First-principles data

Task: estimate the HSE result for the (100) surface of SnS (space group I4/m) (11.1 Å film).
Answer: mean distance to the nearest neighbour 2.575 Å, distance between the film's outermost nuclei 8.728 Å and shortest distance between two atoms 2.565 Å

Task: estimate the HSE result for a neutral Co-on-Pt antisite in rhombohedral Ir₂CoPt (space group R3m, rhombohedral) (36-atom cell).
Answer: density of states within about 0.4 eV of the Fermi level 0.586 states/eV per atom, spin polarisation near the Fermi level 0.33 %, net spin moment of the cell 25.4 μB and largest spin moment on one atom 2.342 μB